Relaxed structures from a DFT study of these cases:
- rutile TiO2 with 2 In for Ti and 1 W for Ti in 16 formula units; lowest arrangement found, stress-free
- anatase TiO2 with 2 In for Ti and 1 W for Ti in 16 formula units; lowest arrangement found, stress-free
- α-PbO2-type TiO2 with 2 In for Ti and 1 W for Ti in 16 formula units; lowest arrangement found, stress-free

They can include metastable forms, forms that only their symmetry keeps from distorting, and reference structures, such as a clean host or a free molecule. Many lattices were held, and may come from another functional. Learned potentials proposed many of the starting structures, and made any amorphous part.

A crystal, started in the rutile structure (2 In, 32 O, 13 Ti and 1 W atoms), loosely relaxed in PBEsol with the lattice free:
48
Lattice="4.6492 4.6618 5.9789 4.6488 4.6619 -5.9788 -4.6231 4.636 -5.979" pbc="T T T"
O 0.93 8.551 -10.412
Ti -2.252 7.005 -7.441
O 0.977 8.436 -7.445
Ti 2.388 7.003 -7.316
O -1.287 7.925 -6.081
Ti 0.016 9.254 -5.987
Ti -0.037 4.646 -5.945
O 1.495 6.105 -5.91
O 3.274 7.93 -5.912
O 1.506 10.755 -5.946
O 0.969 3.735 -4.443
O -0.796 5.489 -4.428
O 3.807 5.637 -4.427
In -2.253 7.008 -4.43
Ti 2.4 7.009 -4.446
O 0.966 8.397 -4.426
O 5.562 8.55 -4.429
O 3.799 10.302 -4.445
O 3.262 3.28 -2.964
Ti 0.052 4.568 -2.973
Ti 4.69 4.711 -2.968
O 1.493 6.101 -2.953
O 3.28 7.936 -2.953
Ti 0.106 9.301 -2.981
Ti 4.698 9.474 -2.987
O 1.508 10.755 -2.965
O -1.275 3.3 -2.791
O 6.042 10.734 -2.788
O 6.059 6.106 -2.748
O -1.284 7.928 -2.747
Ti 2.386 7.011 -1.565
O 0.98 3.785 -1.432
O -0.892 5.621 -1.447
O 3.785 5.593 -1.424
W 7.016 7.037 -1.353
O 0.987 8.444 -1.425
O 5.666 8.411 -1.442
O 3.789 10.25 -1.431
O 1.41 1.45 -0.102
O 1.399 6.079 -0.1
O 3.371 7.957 -0.098
Ti 0.102 0.124 -0.012
Ti 0.148 4.731 0.03
O 7.918 7.939 0.035
O 3.843 5.482 1.546
In 2.385 7.014 1.546
Ti 7.013 7.041 1.646
O 3.79 5.601 4.519

A crystal, started in the rutile structure (2 In, 32 O, 13 Ti and 1 W atoms), loosely relaxed in PBEsol with the lattice free:
48
Lattice="4.6475 4.6653 5.9782 4.6744 4.6514 -5.9883 -4.6186 4.6224 -5.9675" pbc="T T T"
O 0.998 8.424 -10.425
O 1.475 10.664 -9.061
O 0.972 8.426 -7.413
Ti 2.312 6.966 -7.31
Ti -0.086 4.703 -5.942
O 1.437 6.095 -5.924
O 3.231 7.823 -5.936
Ti 4.68 4.71 -5.82
O 1.486 10.696 -5.73
O 3.359 12.574 -5.73
O 0.984 3.753 -4.472
O -0.841 5.59 -4.438
O 3.794 5.598 -4.439
Ti 2.342 7.016 -4.36
O 0.961 8.408 -4.439
O 5.665 8.396 -4.254
O 3.743 10.321 -4.296
O -1.278 7.941 -3.073
O -1.357 3.251 -2.952
O 3.273 3.305 -2.971
Ti -0.041 4.693 -2.958
O 3.277 7.948 -2.963
O 6.115 10.783 -2.961
O 1.507 6.106 -2.924
Ti 4.669 9.32 -2.863
Ti 4.765 4.773 -2.849
O 1.024 3.711 -1.616
O -0.829 5.573 -1.582
O 3.853 5.645 -1.439
Ti 2.338 7.018 -1.388
In 7.001 7.057 -1.45
O 0.955 8.429 -1.43
O 5.534 8.527 -1.415
O 3.764 10.282 -1.442
Ti 2.306 2.428 -1.326
O 1.427 1.508 0.043
O 3.226 3.309 0.042
O 1.557 6.165 0.049
O 3.287 7.971 0.041
In 0.066 4.652 0.069
Ti 4.677 4.734 0.154
O 3.786 5.613 1.541
Ti 2.312 2.43 1.55
Ti 2.348 7.029 1.657
W 6.999 7.059 1.66
O 6.083 6.129 3.005
Ti 4.61 4.649 3.134
O 3.736 5.551 4.543

A crystal, started in the rutile structure (In2Ti13WO32), loosely relaxed in PBEsol with the lattice free:
{"group": "Cm", "cell": {"a": 11.964, "b": 13.166, "c": 8.871, "beta": 132.33}, "sites": [["In", "2a", 0.2499, 0, 0.5078], ["In", "2a", 0.3752, 0, 0.0087], ["O", "2a", 0.0071, 0, 0.2952], ["O", "2a", 0.0325, 0.5, 0.3231], ["O", "2a", 0.2025, 0, 0.6963], ["O", "2a", 0.2251, 0.5, 0.7044], ["O", "2a", 0.2706, 0.5, 0.3071], ["O", "2a", 0.2778, 0, 0.2931], ["O", "2a", 0.4685, 0.5, 0.7007], ["O", "2a", 0.4876, 0, 0.7091], ["O", "4b", 0, 0.0959, 0.0056], ["O", "4b", 0.0067, 0.3989, 0.9957], ["O", "4b", 0.0223, 0.2498, 0.8038], ["O", "4b", 0.2179, 0.251, 0.195], ["O", "4b", 0.2255, 0.1032, 0.9948], ["O", "4b", 0.2426, 0.1605, 0.4959], ["O", "4b", 0.2464, 0.3499, 0.5036], ["O", "4b", 0.2498, 0.402, 0.0031], ["O", "4b", 0.2735, 0.2494, 0.8062], ["O", "4b", 0.4661, 0.2445, 0.1925], ["O", "4b", 0.4929, 0.347, 0.4961], ["O", "4b", 0.4953, 0.1516, 0.5032], ["Ti", "2a", 0.0195, 0.5, 0.5264], ["Ti", "2a", 0.1239, 0.5, 0.9983], ["Ti", "2a", 0.2463, 0.5, 0.4945], ["Ti", "2a", 0.3745, 0.5, 0.0159], ["Ti", "2a", 0.4963, 0.5, 0.5056], ["Ti", "4b", 0.0052, 0.2574, 0.9991], ["Ti", "4b", 0.129, 0.2531, 0.4999], ["Ti", "4b", 0.2538, 0.2534, 0.9993], ["Ti", "4b", 0.3792, 0.2505, 0.4992], ["W", "2a", 0.1229, 0, 0.0111]]}

A crystal, started in the rutile structure (2 In, 32 O, 13 Ti and 1 W atoms), relaxed in PBEsol with the lattice free:
48
Lattice="4.6094 4.6182 5.9771 4.61 4.6272 -5.9845 -4.6731 4.691 -5.984" pbc="T T T"
Ti -0.005 9.22 -11.842
O 0.862 8.359 -10.455
O 1.373 10.714 -8.978
Ti -0.073 9.267 -8.935
O -1.37 7.926 -8.817
Ti 2.221 7.04 -7.548
O 0.864 8.415 -7.445
O 3.263 12.565 -6.17
O 1.322 6.036 -6.145
O 3.256 7.852 -6.144
O -3.252 6.073 -5.985
Ti 4.511 9.275 -6.043
Ti 0.007 9.357 -5.985
Ti -0.048 4.758 -5.927
O 0.84 3.852 -4.49
O 3.779 5.402 -4.482
O -0.922 5.602 -4.482
In 2.299 6.939 -4.488
O 5.499 8.301 -4.483
O 0.806 8.494 -4.456
O 3.712 10.069 -4.496
O -1.458 3.25 -3.013
Ti -0.027 4.751 -3.009
O -1.438 7.924 -3.023
O 5.992 10.69 -3.026
Ti 4.489 9.28 -2.939
O 1.334 6.03 -2.829
O 3.247 7.863 -2.835
O 0.865 8.389 -1.582
O 0.919 3.714 -1.507
O -0.929 5.542 -1.469
O 3.72 5.511 -1.485
Ti 6.821 7.024 -1.55
O 5.528 8.349 -1.502
O 3.66 10.177 -1.523
Ti 2.298 2.434 -1.378
Ti 2.38 6.876 -1.408
O 5.965 6 -0.132
O 3.206 3.221 0.037
O 1.409 6.042 0.025
O 3.165 7.858 0.014
Ti 2.166 2.364 1.497
O 3.729 5.546 1.547
Ti 2.29 6.926 1.512
In 6.957 6.975 1.481
W 4.638 4.651 3.078
O 5.96 5.98 3.102
O 3.675 5.523 4.392

A crystal, started in the rutile structure (2 In, 32 O, 13 Ti and 1 W atoms), relaxed in r2SCAN+rVV10 with the lattice free:
48
Lattice="4.5979 4.6098 5.996 4.5997 4.6169 -6.0029 -4.6559 4.675 -6.0015" pbc="T T T"
Ti -0.014 9.209 -11.882
O 0.862 8.338 -10.49
Ti -0.058 9.24 -8.965
O 1.373 10.683 -9.006
O -1.362 7.904 -8.846
Ti 2.221 7.017 -7.566
O 0.87 8.392 -7.466
O 1.326 6.021 -6.16
O 3.251 7.832 -6.157
O 3.256 12.535 -6.18
Ti 4.508 9.25 -6.057
Ti -0.042 4.737 -5.954
O -3.242 6.056 -6
Ti 0.003 9.335 -6.004
O 0.843 3.843 -4.502
O 3.764 5.393 -4.492
O -0.919 5.592 -4.497
In 2.293 6.925 -4.501
O 5.492 8.283 -4.495
O 0.812 8.473 -4.463
O 3.702 10.043 -4.508
O -1.449 3.243 -3.021
Ti -0.026 4.728 -3.017
O -1.425 7.903 -3.027
Ti 4.495 9.254 -2.955
O 5.978 10.666 -3.032
W -0.027 9.314 -2.916
O 1.334 6.015 -2.84
O 3.244 7.844 -2.847
O 0.869 8.37 -1.586
O 0.919 3.705 -1.512
O -0.931 5.533 -1.474
O 3.71 5.5 -1.488
Ti 6.817 6.992 -1.547
O 5.518 8.328 -1.503
O 3.65 10.156 -1.525
Ti 2.306 2.42 -1.39
Ti 2.369 6.863 -1.423
O 5.95 5.99 -0.124
O 3.202 3.216 0.035
O 1.405 6.03 0.025
O 3.16 7.84 0.016
Ti 2.175 2.347 1.5
Ti 2.283 6.917 1.512
In 6.94 6.961 1.489
O 3.718 5.535 1.555
O 5.941 5.97 3.108
O 3.673 5.508 4.411

A crystal, started in the rutile structure (2 In, 32 O, 13 Ti and 1 W atoms), relaxed in LDA with the lattice free:
48
Lattice="4.5697 4.5857 5.9297 4.5746 4.5912 -5.9378 -4.6131 4.6348 -5.934" pbc="T T T"
Ti 0.001 9.148 -11.771
O 0.876 8.284 -10.376
Ti -0.04 9.178 -8.875
O 1.379 10.607 -8.908
O -1.331 7.848 -8.746
Ti 2.224 6.96 -7.48
O 0.88 8.334 -7.382
O 1.32 5.982 -6.094
O 3.249 7.784 -6.091
O 3.257 12.451 -6.118
Ti 4.503 9.184 -5.978
Ti 0.01 9.264 -5.956
Ti -0.034 4.697 -5.897
O -3.207 6.01 -5.934
In 2.289 6.879 -4.45
O 3.692 9.986 -4.457
O 0.843 3.818 -4.45
O 3.744 5.364 -4.448
O -0.915 5.553 -4.446
O 5.464 8.24 -4.444
O 0.825 8.411 -4.419
O -1.428 3.218 -2.985
Ti -0.023 4.69 -2.974
O -1.405 7.844 -2.992
O 5.955 10.597 -2.996
Ti 4.493 9.187 -2.927
O 1.324 5.981 -2.804
O 3.236 7.798 -2.81
O 0.881 8.31 -1.561
O 0.918 3.687 -1.499
O -0.925 5.5 -1.454
O 3.688 5.467 -1.477
Ti 6.788 6.933 -1.528
O 5.488 8.281 -1.478
O 3.635 10.098 -1.508
Ti 2.3 2.395 -1.379
Ti 2.349 6.828 -1.407
O 5.909 5.957 -0.125
O 3.186 3.201 0.043
O 1.403 5.989 0.028
O 3.15 7.795 0.02
Ti 2.178 2.317 1.481
O 3.695 5.505 1.538
Ti 2.268 6.889 1.493
In 6.898 6.924 1.472
W 4.592 4.616 3.034
O 5.906 5.945 3.084
O 3.651 5.476 4.385

A crystal, started in the columbite structure (2 In, 32 O, 13 Ti and 1 W atoms), loosely relaxed in PBEsol with the lattice free:
48
Lattice="4.5928 5.5743 0.0253 4.5849 -5.5678 0.0185 -0.0473 -0.0061 -9.8873" pbc="T T T"
O 3.318 -3.486 -9.468
O 3.509 -0.692 -9.501
O 3.324 2.114 -9.484
O 8.112 -0.694 -9.418
Ti 2.256 -1.808 -8.659
Ti 4.511 0.98 -8.658
Ti 4.634 -4.589 -8.634
Ti 6.834 -1.839 -8.615
O 5.688 -0.621 -7.951
O 0.996 -0.664 -7.862
O 5.793 -3.426 -7.788
O 5.757 2.116 -7.821
O 3.176 -2.22 -7.079
O 3.5 0.701 -7.077
O 8.11 0.637 -6.976
O 3.312 3.459 -7.011
Ti 6.835 1.795 -6.273
In 4.604 -0.985 -6.184
Ti 4.493 4.616 -6.218
Ti 2.289 1.802 -6.116
O 1.112 0.587 -5.491
O 5.657 0.717 -5.261
O 5.793 3.492 -5.254
O 5.902 -2.279 -5.201
O 3.239 -3.323 -4.639
O 8.103 -0.742 -4.565
O 3.389 2.053 -4.513
O 3.438 -0.633 -4.373
In 4.581 -4.62 -3.701
W 2.285 -1.886 -3.717
Ti 6.873 -1.861 -3.646
Ti 4.628 0.999 -3.636
O 5.626 -0.675 -2.864
O 5.96 -3.387 -2.75
O 1.106 -0.781 -2.822
O 5.885 2.112 -2.829
O 3.37 -2.168 -2.13
O 3.578 0.648 -2.032
O 3.414 3.432 -2.028
O 8.095 0.602 -1.892
Ti 4.659 -0.969 -1.195
Ti 2.33 1.787 -1.229
Ti 6.928 1.761 -1.107
Ti 4.541 4.546 -1.099
O 5.856 -2.116 -0.381
O 5.632 0.627 -0.415
O 1.072 0.655 -0.382
O 5.87 3.423 -0.384

A crystal, started in the columbite structure (2 In, 32 O, 13 Ti and 1 W atoms), loosely relaxed in PBEsol with the lattice free:
48
Lattice="4.5741 5.5707 -0.0257 4.5871 -5.5815 -0.0237 0.0534 0.0017 -9.9073" pbc="T T T"
O 3.45 -3.522 -9.585
O 3.683 -0.524 -9.62
O 8.17 -0.709 -9.501
O 3.479 2.187 -9.311
Ti 4.646 -4.615 -8.726
In 2.379 -1.856 -8.69
Ti 6.865 -1.813 -8.733
Ti 4.631 0.957 -8.653
O 5.894 -3.482 -7.837
O 5.677 -0.724 -7.819
O 5.879 2.042 -7.755
O 1.012 -0.6 -7.681
O 3.562 0.618 -7.024
O 8.148 0.599 -7.015
O 3.419 3.456 -6.952
O 3.439 -2.202 -6.878
Ti 4.629 -1.019 -6.19
Ti 2.308 1.743 -6.186
Ti 6.947 1.739 -6.187
W 4.61 4.592 -6.162
O 5.915 -2.155 -5.407
O 5.692 0.639 -5.37
O 5.814 3.475 -5.366
O 1.063 0.635 -5.338
O 3.586 -0.707 -4.561
O 8.156 -0.661 -4.624
O 3.38 2.077 -4.598
O 3.365 -3.465 -4.53
Ti 4.63 0.976 -3.777
Ti 4.583 -4.578 -3.657
Ti 6.834 -1.849 -3.73
Ti 2.388 -1.777 -3.598
O 5.811 -3.396 -3.025
O 5.891 2.131 -2.956
O 5.723 -0.665 -2.93
O 1.101 -0.628 -2.872
O 3.692 0.573 -2.198
O 3.393 3.508 -2.169
O 3.389 -2.117 -2.066
O 8.156 0.675 -2.118
Ti 4.603 -0.879 -1.26
Ti 6.85 1.784 -1.304
In 2.353 1.806 -1.214
Ti 4.59 4.589 -1.227
O 5.779 3.37 -0.584
O 5.826 -2.073 -0.371
O 5.685 0.683 -0.418
O 1.007 0.514 -0.279

A crystal, started in the columbite structure (2 In, 32 O, 13 Ti and 1 W atoms), loosely relaxed in PBEsol with the lattice free:
48
Lattice="4.5881 5.5748 -0.0192 4.5902 -5.5765 -0.0256 0.0485 -0.0057 -9.8943" pbc="T T T"
O 3.391 -3.48 -9.515
O 3.584 -0.653 -9.49
O 8.185 -0.665 -9.523
O 3.357 2.124 -9.449
Ti 4.683 0.996 -8.759
Ti 4.576 -4.658 -8.735
Ti 2.337 -1.788 -8.664
Ti 6.886 -1.759 -8.744
O 5.809 2.159 -7.959
O 5.905 -3.455 -7.831
O 1.137 -0.681 -7.835
O 5.695 -0.638 -7.827
O 3.419 -2.058 -7.094
O 8.313 0.577 -7.139
O 3.55 0.694 -7.023
O 3.358 3.426 -7.015
Ti 4.626 -0.985 -6.166
W 2.341 1.815 -6.228
In 6.926 1.804 -6.185
Ti 4.6 4.604 -6.238
O 5.83 -2.198 -5.501
O 1.168 0.709 -5.388
O 5.558 0.524 -5.259
O 5.83 3.521 -5.307
O 8.257 -0.509 -4.696
O 3.385 2.082 -4.661
O 3.523 -0.703 -4.553
O 3.442 -3.392 -4.388
Ti 2.288 -1.794 -3.709
In 6.936 -1.791 -3.693
Ti 4.657 0.88 -3.652
Ti 4.55 -4.608 -3.638
O 5.841 2.111 -2.894
O 5.848 -3.518 -2.824
O 1.042 -0.695 -2.849
O 5.527 -0.58 -2.778
O 8.11 0.634 -2.096
O 3.32 -2.138 -2.03
O 3.499 0.638 -2.042
O 3.427 3.387 -1.908
Ti 6.882 1.831 -1.272
Ti 4.517 -0.988 -1.225
Ti 2.3 1.771 -1.198
Ti 4.635 4.564 -1.244
O 5.818 -2.105 -0.389
O 1.059 0.645 -0.382
O 5.641 0.691 -0.418
O 5.864 3.438 -0.431

A crystal, started in the columbite structure (2 In, 32 O, 13 Ti and 1 W atoms), loosely relaxed in PBEsol with the lattice free:
48
Lattice="4.5905 5.5718 0.0336 4.5804 -5.5635 0.027 -0.0655 -0.0059 -9.9111" pbc="T T T"
O 3.151 -3.357 -9.578
O 3.108 2.182 -9.552
O 3.418 -0.697 -9.543
O 7.997 -0.709 -9.54
Ti 6.781 -1.823 -8.761
In 4.565 0.969 -8.678
In 4.49 -4.635 -8.65
Ti 2.245 -1.865 -8.612
O 1.022 -0.713 -7.756
O 5.615 -0.717 -7.734
O 5.901 2.202 -7.682
O 5.866 -3.37 -7.65
O 3.361 -2.11 -7.011
O 3.339 3.393 -6.996
O 3.428 0.642 -6.846
O 8.06 0.61 -6.78
Ti 4.518 4.537 -6.155
Ti 4.589 -1.022 -6.132
W 2.263 1.846 -6.124
Ti 6.846 1.811 -6.116
O 5.845 -2.118 -5.288
O 1.071 0.714 -5.337
O 5.578 0.673 -5.311
O 5.813 3.492 -5.286
O 3.324 2.154 -4.553
O 3.326 -3.423 -4.502
O 3.521 -0.669 -4.537
O 8.112 -0.655 -4.473
Ti 2.271 -1.781 -3.738
Ti 4.493 -4.551 -3.597
Ti 6.89 -1.756 -3.586
Ti 4.645 0.952 -3.644
O 5.799 -3.406 -2.879
O 1.004 -0.651 -2.911
O 5.59 -0.631 -2.883
O 5.788 2.153 -2.88
O 3.292 -2.076 -2.102
O 3.512 0.676 -2.087
O 3.315 3.472 -2.079
O 8.093 0.704 -2.042
Ti 2.264 1.798 -1.256
Ti 4.49 -0.981 -1.224
Ti 6.836 1.857 -1.183
Ti 4.636 4.576 -1.239
O 1.063 0.602 -0.565
O 5.669 0.617 -0.56
O 5.74 -2.122 -0.373
O 5.758 3.436 -0.348

A crystal, started in the columbite structure (2 In, 32 O, 13 Ti and 1 W atoms), loosely relaxed in PBEsol with the lattice free:
48
Lattice="4.5772 5.5696 0.0275 4.5818 -5.5734 0.0276 -0.0596 0 -9.9102" pbc="T T T"
O 3.134 -3.358 -9.604
O 8.036 -0.704 -9.589
O 3.468 -0.667 -9.493
O 3.255 2.095 -9.528
Ti 4.526 0.991 -8.722
In 4.489 -4.574 -8.575
Ti 6.768 -1.884 -8.574
Ti 2.284 -1.838 -8.617
O 5.654 -0.598 -7.985
O 1.009 -0.723 -7.78
O 5.737 2.092 -7.819
O 5.859 -3.297 -7.677
O 3.234 -2.255 -7.118
O 3.463 0.73 -7.081
O 3.331 3.476 -6.999
O 7.985 0.598 -6.786
In 4.553 -0.929 -6.186
Ti 6.776 1.814 -6.189
Ti 2.331 1.851 -6.15
Ti 4.557 4.575 -6.13
O 1.043 0.676 -5.349
O 5.818 3.48 -5.296
O 5.899 -2.188 -5.227
O 5.617 0.731 -5.228
O 3.339 -3.395 -4.532
O 3.355 2.142 -4.491
O 8.133 -0.651 -4.436
O 3.454 -0.608 -4.382
Ti 4.598 -4.544 -3.789
Ti 2.346 -1.861 -3.739
Ti 6.816 -1.805 -3.723
Ti 4.56 1.003 -3.629
O 5.821 -3.474 -2.831
O 1.017 -0.666 -2.846
O 5.62 -0.687 -2.813
O 5.804 2.126 -2.827
O 3.307 -2.115 -2.055
O 8.126 0.636 -2.04
O 3.523 0.674 -2.023
O 3.367 3.451 -2.036
W 4.566 4.599 -1.258
Ti 4.579 -1.017 -1.195
Ti 2.265 1.78 -1.225
Ti 6.883 1.78 -1.242
O 1.064 0.595 -0.506
O 5.813 -2.161 -0.371
O 5.602 0.667 -0.426
O 5.724 3.468 -0.431

A crystal, started in the columbite structure (2 In, 32 O, 13 Ti and 1 W atoms), relaxed in PBEsol with the lattice free:
48
Lattice="4.5827 5.5745 0.0198 4.5836 -5.5753 0.0284 -0.052 0.0076 -9.8973" pbc="T T T"
O 3.309 -3.432 -9.474
O 8.061 -0.692 -9.465
O 3.282 2.106 -9.48
O 3.514 -0.651 -9.447
Ti 4.598 -4.57 -8.664
Ti 2.258 -1.779 -8.657
Ti 6.836 -1.865 -8.616
Ti 4.486 1.013 -8.604
O 1.062 -0.601 -7.955
O 5.743 -3.434 -7.808
O 5.577 -0.671 -7.84
O 5.758 2.158 -7.789
O 8.058 0.724 -7.069
O 3.197 3.363 -7.099
O 3.265 -2.087 -6.998
O 3.502 0.661 -6.986
Ti 4.613 -0.996 -6.272
Ti 2.268 1.849 -6.165
Ti 6.838 1.8 -6.228
In 4.543 4.629 -6.152
O 5.668 0.61 -5.481
O 5.768 -2.072 -5.317
O 1.046 0.731 -5.27
O 5.872 3.311 -5.148
O 3.242 2.26 -4.627
O 3.35 -3.449 -4.505
O 3.461 -0.756 -4.54
O 8.059 -0.594 -4.317
Ti 4.557 -4.551 -3.657
Ti 6.879 -1.821 -3.681
In 4.597 0.971 -3.696
W 2.303 -1.862 -3.623
O 1.111 -0.686 -2.885
O 5.834 -3.486 -2.817
O 5.646 -0.727 -2.76
O 5.971 2.203 -2.731
O 3.396 -2.123 -2.071
O 3.373 3.425 -2.053
O 8.151 0.655 -1.976
O 3.485 0.619 -1.924
Ti 2.289 1.784 -1.248
Ti 4.674 -0.951 -1.132
Ti 6.918 1.762 -1.101
Ti 4.53 4.56 -1.133
O 5.829 -2.144 -0.365
O 1.031 0.65 -0.423
O 5.852 3.454 -0.377
O 5.642 0.646 -0.338

A crystal, started in the columbite structure (2 In, 32 O, 13 Ti and 1 W atoms), loosely relaxed in r2SCAN+rVV10 with the lattice free:
48
Lattice="4.5782 5.5684 0.0199 4.5821 -5.5718 0.0283 -0.052 0.0075 -9.905" pbc="T T T"
O 3.31 -3.428 -9.482
O 8.053 -0.689 -9.475
O 3.51 -0.647 -9.457
O 3.281 2.109 -9.492
Ti 4.593 -4.571 -8.667
Ti 2.257 -1.776 -8.661
Ti 6.827 -1.865 -8.622
Ti 4.481 1.013 -8.61
O 1.064 -0.599 -7.954
O 5.733 -3.429 -7.813
O 5.575 -0.667 -7.843
O 5.75 2.16 -7.788
O 8.05 0.711 -7.069
O 3.196 3.357 -7.111
O 3.266 -2.09 -7.001
O 3.495 0.657 -6.994
Ti 4.612 -0.993 -6.272
Ti 2.262 1.846 -6.169
Ti 6.837 1.791 -6.23
In 4.54 4.612 -6.157
O 5.666 0.604 -5.477
O 5.759 -2.08 -5.32
O 1.048 0.718 -5.277
O 5.866 3.305 -5.141
O 3.246 2.262 -4.639
O 3.354 -3.443 -4.509
O 3.456 -0.749 -4.538
O 8.053 -0.594 -4.329
Ti 4.555 -4.552 -3.665
Ti 6.873 -1.817 -3.682
In 4.594 0.98 -3.698
W 2.304 -1.853 -3.625
O 1.115 -0.686 -2.883
O 5.83 -3.482 -2.822
O 5.646 -0.717 -2.766
O 5.967 2.203 -2.733
O 3.398 -2.126 -2.077
O 3.375 3.414 -2.06
O 8.145 0.647 -1.98
O 3.479 0.613 -1.934
Ti 2.287 1.778 -1.25
Ti 4.671 -0.949 -1.138
Ti 6.917 1.759 -1.105
Ti 4.526 4.552 -1.132
O 5.822 -2.146 -0.367
O 1.033 0.644 -0.421
O 5.846 3.445 -0.373
O 5.641 0.644 -0.338

A crystal, started in the columbite structure (2 In, 32 O, 13 Ti and 1 W atoms), loosely relaxed in LDA with the lattice free:
48
Lattice="4.5468 5.5184 0.0205 4.5454 -5.5174 0.0287 -0.0532 0.0072 -9.8254" pbc="T T T"
O 3.281 -3.391 -9.401
O 7.996 -0.673 -9.392
O 3.484 -0.64 -9.374
O 3.255 2.089 -9.413
Ti 4.559 -4.53 -8.602
Ti 2.237 -1.771 -8.59
Ti 6.78 -1.849 -8.557
Ti 4.453 0.998 -8.538
O 1.05 -0.592 -7.897
O 5.532 -0.655 -7.789
O 5.696 -3.393 -7.747
O 5.713 2.142 -7.732
O 7.994 0.716 -7.016
O 3.176 3.326 -7.047
O 3.236 -2.068 -6.943
O 3.474 0.649 -6.932
Ti 4.576 -0.979 -6.226
Ti 6.787 1.787 -6.177
Ti 2.245 1.833 -6.123
In 4.503 4.581 -6.107
O 5.621 0.6 -5.44
O 5.722 -2.057 -5.277
O 1.039 0.716 -5.229
O 5.818 3.279 -5.113
O 3.22 2.236 -4.592
O 3.318 -3.411 -4.476
O 3.438 -0.744 -4.514
O 7.994 -0.583 -4.283
Ti 6.818 -1.809 -3.654
In 4.56 0.96 -3.669
Ti 4.52 -4.513 -3.628
W 2.284 -1.842 -3.598
O 1.093 -0.669 -2.86
O 5.788 -3.446 -2.798
O 5.597 -0.718 -2.739
O 5.916 2.181 -2.71
O 3.368 -2.109 -2.051
O 8.085 0.648 -1.959
O 3.344 3.387 -2.038
O 3.459 0.604 -1.909
Ti 2.273 1.777 -1.238
Ti 4.627 -0.934 -1.122
Ti 6.86 1.754 -1.089
Ti 4.496 4.523 -1.129
O 5.784 -2.126 -0.361
O 1.022 0.64 -0.425
O 5.809 3.417 -0.376
O 5.596 0.64 -0.333
